When the reaction [C6H6N]* + WF6 → F* + [C6H6N]WF5* at a full inhibitor layer of aniline (bound by aniline → C6H6N* + ½ H2; 2.7 per nm²) on bare W(110) slab (1.48 nm² supercell) is calculated with rev-vdW-DF2//r2SCAN+rVV10 (remark: not checked against measurements; from a constrained structure, not a true saddle), the transition-state energy (relative to the separated reactants) is 0.26 eV.
When the reaction Ru(EtCp)2 → C14H17Ru* + H* (by C-H scission, on the surface's metal atoms; Ru(EtCp)2 = bis(ethylcyclopentadienyl)ruthenium) at a full inhibitor layer of aniline (bound by aniline → C6H6N* + ½ H2; 4.0 per nm²), less one molecule per cell, on Ru(0001), with a quarter layer of O in hcp hollows (2×2) (1.76 nm² cell, gas at 10 Pa) is calculated with transition-state theory on optB88-vdW//r2SCAN+rVV10 (remark: not checked against measurements; with estimated vibrations), the Arrhenius activation energy of the reaction from the adsorbed state (250 °C) is 1.07 eV, the log10 of the rate constant of the reaction from the adsorbed state in s⁻¹ (250 °C) is 3.7, the log10 of the reverse rate constant in s⁻¹ (250 °C) is 12.3 and the log10 of the reaction probability per collision (250 °C) is -5.3.
We ran r2SCAN+rVV10 on the reaction [C6H6N]* + AlCl3 → Cl* + [C6H6N]AlCl2 at a full inhibitor layer of aniline (bound by aniline → C6H6N* + ½ H2; 5.4 per nm²), less one molecule per cell, on bare Cu(111) slab (1.48 nm² supercell) (remark: not checked against measurements) and found that its reaction energy (from the separated reactants to the separated products) is -0.27 eV.
When H2 adsorbed on a full inhibitor layer of butanoic acid (bound by nPrCOOH + OH* → C4H7O2* + H2O; 0.7 per nm²) on SiOCH model surface of methylated a-SiO$_2$ (2.8 Si-CH$_3$/nm², 1.4 OH/nm²) (1.45 nm² supercell) is calculated with ωB97M-V//r2SCAN+rVV10 (remark: r2SCAN+rVV10 missed its lab check on layers' densities and losses; one patch of a glass that a learned potential made; the slab may have a lower form), the molecular adsorption energy (negative if bound) is -0.11 eV.
We ran transition-state theory on optB88-vdW//r2SCAN+rVV10 on Mo(CO)6 adsorbed on a full inhibitor layer of methanethiol (bound by MeSH → CH3S* + ½ H2; 6.2 per nm²), less one molecule per cell, on TiN(100) (clean surface) (cell footprint 1.78 nm², gas pressure set to 10 Pa) (remark: not checked against measurements; with estimated vibrations) and found that its log10 of the equilibrium fractional coverage by the intact molecule, ignoring reactions (250 °C) is -8.6.
We ran transition-state theory on ωB97M-V//r2SCAN+rVV10 on H2 adsorbed on amorphous HfO2 with 6.7 OH per nm², carrying the product of O-H* + MoCp2H2 → O-MoH(C5H5)2* + H2 (1.19 nm² cell) (remark: not checked against measurements; one patch of a glass that a learned potential made; the reference surface relaxed to a lower form) and found that its log10 of the rate constant of molecular desorption in s⁻¹ (150 °C) is 12.8, its log10 of the rate constant of molecular desorption in s⁻¹ (250 °C) is 12.9, its log10 of the rate constant of molecular desorption in s⁻¹ (350 °C) is 13.0 and its log10 of the rate constant of molecular desorption in s⁻¹ (450 °C) is 13.0.
We ran transition-state theory on rev-vdW-DF2//r2SCAN+rVV10 on the reaction [C4H10O3Si]H* + HfCl4 → [C4H10O3Si]HfCl3* + HCl at a full inhibitor layer of butyltrihydroxysilane (bound by Si(nBu)(OH)3 + NH2* → SiC4H11O3* + NH3; 3.4 per nm²) on a-Si$_3$N$_4$ with 4.3 NH$_2$/nm² and 4.3 NH/nm² (cell footprint 1.16 nm², gas pressure set to 10 Pa) (remark: not checked against measurements; from a constrained structure, not a true saddle; its edge-sharing tetrahedra may be unusually reactive; one patch of a glass that a learned potential made; the slab has a lower form; the top may be a constrained point on the way into the layer; with estimated vibrations) and found that its log10 of the rate constant of the reaction from the adsorbed state in s⁻¹ (250 °C) is 9.0.
We ran transition-state theory on HSE06-D3(BJ)//r2SCAN+rVV10 on H2 adsorbed on hydroxylated monoclinic ZrO2(-111), with 4.5 bridging OH per nm², carrying the product of O-H* + Ru(cymene)(chd) → O-Ru(cymene)(chd·H)* (1.33 nm² cell, gas at 10 Pa) (remark: not checked against measurements) and found that its log10 of the equilibrium fractional coverage by the intact molecule, ignoring reactions (250 °C) is -8.6.